Computed values

Crystal	Case	Theory	Remark	Arrhenius-form activation energy for release of the gaseous product from the surface at 250 °C [eV]	log10 of the first-order rate constant for desorption of the gaseous product in s⁻¹ at 250 °C
a-HfO2 with a surface OH coverage of 6.7 per nm²	reaction O-H* + Hf(MeCp)2Me2 → O-Hf(MeCp)2Me* + CH4 (Hf(MeCp)2Me2 = dimethylbis(methylcyclopentadienyl)hafnium) at a full inhibitor layer of acetylacetone (enol) (bound by Hacac + OH* → C5H7O2* + H2O; 3.3 per nm²), less one molecule per cell,, 1.19 nm² supercell, gas pressure 10 Pa	transition-state theory on ωB97M-V//r2SCAN+rVV10	not checked against measurements; a surface atom is drawn up, over an unknown barrier; one patch of a glass that a learned potential made; with estimated vibrations	0.04	12.6